Simulation summary

HSE06 hybrid DFT predicts that GeOF2 (Cc) has a net spin moment of 0.00 Bohr magnetons per atom.
r2SCAN meta-GGA gives eta-carbide W6Fe6C a theoretical density of 14.40 g/cm^3, an E_hull (compound itself excluded from the hull) of 76 meV/atom, a cohesive energy Ec of 6.37 eV/atom and a total DOS at the Fermi energy of 0.59 per eV per atom.
r2SCAN meta-GGA predicts that the dysprosium molybdenum oxide Dy6MoO12 (P21/c) has a ΔHf of -3.56 eV/atom.
DFT (PBEsol) gives intermetallic Ti6Os5Cd (P4/mmm) a volume of 14.9 Å³ per atom.